Simulation summary

Calculations on a Si–La defect pair (Si$_\text{Hf}$–La$_\text{Hf}$) in monoclinic hafnium oxide [#14] (charge 0, spin 1/2, about C1 symmetry, nucleus: O with 1 Si at 1.74 Å, 1 Hf at 2.26 Å and 1 La at 2.60 Å, 2.1 Å from the atom with the most spin) with r2SCAN on HSE06 geometries (remark: a lower, rearranged state exists) yield a ¹⁷O NQCC of 6.90 MHz and a Voronoi spin population of the atom of 0.410 electrons.
With r2SCAN on HSE06 geometries, we obtain for Ir on the Zr site (Ir$_\text{Zr}$) in monoclinic zirconia [#14] (charge +2, spin 3/2, about C1 symmetry, nucleus: O with 1 Ir at 1.87 Å and 2 Zr at 2.18 to 2.25 Å, 1.87 Å from the atom with the most spin) a ¹⁷O NQCC of -5.01 MHz and a Voronoi spin population of the atom of 0.278 electrons.
With r2SCAN on HSE06 geometries, we obtain for a Mg–Ga defect pair (Mg$_\text{Al}$–Ga$_\text{Al}$) in θ-alumina [#12] (charge 0, spin 1/2, on the Al site with 4 O at a mean 1.77 Å and the Al site with 6 O at a mean 1.93 Å, about C1 symmetry, nucleus: O with 3 Al at 1.77 to 1.87 Å, 2.65 Å from the atom with the most spin) (remark: HSE06, which gave the structure, may spread the hole too far) a ¹⁷O NQCC of 3.29 MHz and a Voronoi spin population of the atom of 0.061 electrons.
With r2SCAN on HSE06 geometries, we obtain for Cr on the Hf site (Cr$_\text{Hf}$) in HZO [#7] (polar orthorhombic phase, Hf and Zr in alternate (001) planes, charge -1, spin 3/2, about C1 symmetry, nucleus: O with 2 Zr at 2.08 to 2.21 Å, 1 Cr at 2.21 Å and 1 Hf at 2.24 Å, 2.21 Å from the atom with the most spin) a ¹⁷O NQCC of -1.83 MHz and a Voronoi spin population of the atom of 0.018 electrons.